Computed values

formula	space group	theory	elastic stiffness coefficient c44 [GPa]	νH
CLu2	P-3m1	PET-OMat-S (machine-learned potential)	9.33	0.291